Simulation summary

Fe<sub>3</sub>Si<sub>2</sub> in No. 166, -2.25% biaxial strain in the (0001) plane / HSE06 hybrid DFT / calculated band gap: 0.0 eV
InRhPu in No. 189 / HSE06 hybrid DFT (remark: not the ground state) / density of states within about 0.2 eV of the Fermi level: 0.591 states/eV per atom / spin polarisation near the Fermi level: 16.47 % / largest spin moment on one atom: 4.911 μB
silicon dioxide in No. 14, -2.25% biaxial strain in the (100) plane, other dimensions held / TASK / electron effective mass: 0.58 m_e [experiment: SiO2 (amorphous): electron mass = 0.5 m_e (film, tunnelling effective mass, thermally grown thin oxide, Fowler-Nordheim tunnelling)]
GaOsO<sub>4</sub> in No. 14 / v2-sregTM / density of states within about 0.4 eV of the Fermi level: 0.545 states/eV per atom
ZnLiCsS<sub>2</sub> in No. 119 / HSE06 hybrid DFT / calculated smallest direct gap: 3.722 eV
BiBa<sub>2</sub>AsO<sub>6</sub> in No. 225 / rMS-RPBEl (remark: doubtful) / hole mass (harmonic mean over directions): 0.708 m_e
PdNi2AuIn6 in Pm / SevenNet-0 (machine-learned potential) / bulk modulus: 81 GPa
Pd<sub>2</sub>RuV in No. 123, on the lattice of VRuCo2 / DFT (PBEsol) / bulk modulus: 573 GPa
WZrS<sub>4</sub> in No. 10 / rev-vdW-DF2 / formation energy: -1.1 eV/atom
WNb<sub>3</sub> in No. 71 / DFT (PBEsol) (remark: without LO-TO splitting) / highest zone-center phonon: 240 cm-1
MoTa<sub>4</sub>SSe<sub>9</sub> in No. 160, +2.4% biaxial strain in the (0001) plane, other dimensions held / rVV10 / density of states within about 0.4 eV of the Fermi level: 0.580 states/eV per atom / energy relative to the unstrained cell: 15.38 meV/atom / mean in-plane stress, positive in tension: 4.426 GPa
dimanganese nitride in No. 162 / r2SCAN+rVV10 / volume: 10 Å³/atom
HfNbRuNi in P4mm / HSE06 hybrid DFT (remark: doubtful) / density of states within about 0.2 eV of the Fermi level: 0.523 states/eV per atom
CdAg<sub>2</sub>SiS<sub>3</sub>Te in No. 8 / WC / hole mass (harmonic mean over directions): 0.762 m_e
YBaLiICl<sub>5</sub> in No. 1, on the lattice of LiBaBiICl5 / SCAN / calculated smallest direct gap: 4.647 eV
Lu2Pt2O7 in Fd-3m, -1.2% biaxial strain in the (111) plane / DFT (PBEsol) / calculated band gap: 1.6 eV
ZnSn<sub>2</sub>Pb<sub>3</sub>Te<sub>6</sub> in No. 12 / HSE06 hybrid DFT / calculated band gap: 0.5 eV
ordered Ge<sub>0.5</sub>Sn<sub>0.5</sub>Te<sub>2</sub> in No. 36 / r2SCAN+rVV10 / formation energy: -0.1 eV/atom
ordered Al<sub>1.5</sub>Ga<sub>0.5</sub>Se<sub>3</sub> in No. 8 / r2SCAN meta-GGA / calculated band gap: 2.4 eV
Ni<sub>2</sub>Co<sub>7</sub> in No. 162 / r2SCAN meta-GGA / bulk modulus: 218 GPa
Cs2MgGeS4 in I-42m / DFT (PBEsol) / elastic Debye temperature: 199.4 K
VTaMo<sub>2</sub>Se<sub>8</sub> in No. 25 / rVV10 / magnetic moment: 0.1 μB/atom
Ru<sub>2</sub>Ni<sub>4</sub>CoGe<sub>4</sub> in No. 156 / DFT-LDA (remark: doubtful: it includes the strain energy of another functional's geometry) / formation energy: -0.1 eV/atom
Sn<sub>2</sub>Ni<sub>3</sub>Sb in No. 63 / DFT (PBEsol) / density of states within about 0.4 eV of the Fermi level: 0.474 states/eV per atom